First-principles data

With HSE06+D3(BJ), we obtain for WMoS3Se (P-3m1) a computed widest gap in the density of states around E_F of 0.904 eV and a computed E_LUMO − E_HOMO of 0.904 eV. Calculations on a neutral lead monovacancy (site 2 of 4) in Pb4Sn2S3Se3 (Pmm2) (24-atom cell) with DFT-HSE06 yield a computed widest gap in the density of states around E_F of 0.341 eV and a computed E_LUMO − E_HOMO of 0.000 eV.